DFT results

At the r2SCAN+rVV10 level, a Cl atom (bonded to Zr of the surface; accepting an H bond from O; one of 2 alike) of reacted SiH2Cl2 (split into SiH2 (on O) and 2 × Cl (on Zr)) on hydroxylated m-ZrO2(-111) at a bridging OH coverage of 4.5 nm⁻² (adsorbed at a surface density of 0.75 × 10¹⁴ per cm²) (remark: other products may be lower) shows an interatomic distance of the Cl-Zr bond (adsorbate to substrate) of 2.52 Å, a H···A distance as acceptor A in O–H···A of 2.36 Å and a height above the topmost non-hydrogen atom of the adsorbate-free surface of 1.0 Å.

At the r2SCAN+rVV10 level, a Cl atom (bonded to Zr, and to In of the surface) of intact adsorbed ZrCl4 on bare amorphous InGaZnO4 substrate (adsorbed at a surface density of 0.86 × 10¹⁴ per cm²) (remark: one small patch, and a learned potential made the glass) shows a bond distance R(Cl–Zr) of 2.62 Å, an interatomic distance of the Cl-In bond (adsorbate to substrate) of 2.57 Å and a height above the topmost non-hydrogen atom of the adsorbate-free surface of 0.5 Å.

At the r2SCAN+rVV10 level, a Cl atom (bonded to Zr; accepting an H bond from O; one of 4 alike) of intact adsorbed ZrCl4 on α-cristobalite SiO2(101) with 4.9 single silanols per nm² (coverage 0.61 per nm²) shows a bond distance R(Cl–Zr) of 2.45 Å, a H···A distance as acceptor A in O–H···A of 2.18 Å and a height above the topmost non-hydrogen atom of the adsorbate-free surface of 1.2 Å.

At the r2SCAN+rVV10 level, a Cl atom (in Cl2Zr; bonded to Zr; accepting an H bond from O) of the adsorbed product of the step O-H* + O-ZrCl3* → (O)2ZrCl2* + HCl (earlier: ZrCl4 binds at O-H and loses Cl as HCl) on α-Al2O3 (0001) (hydroxylated, bridging OH: 15.3 nm⁻²) (adsorbed at a surface density of 0.73 × 10¹⁴ per cm²) (remark: the product may have lower forms) shows a bond distance R(Cl–Zr) of 2.54 Å, a H···A distance as acceptor A in O–H···A of 2.32 Å and a height above the topmost non-hydrogen atom of the adsorbate-free surface of 2.7 Å.

At the r2SCAN+rVV10 level, a Cl atom (bonded to Zr, and to 2 Hf of the surface) of intact adsorbed ZrCl4 on pristine (-111) facet of m-HfO2 (adsorbed at a surface density of 0.76 × 10¹⁴ per cm²) (remark: partly dissociated, with a bond stretched by over 18%) shows a bond distance R(Cl–Zr) of 2.83 Å, a d_min(Cl_ads–Hf_surf) of 2.84 Å, a length of the longest bond from chlorine to surface hafnium of 3.07 Å and a height above the topmost non-hydrogen atom of the adsorbate-free surface of 1.1 Å.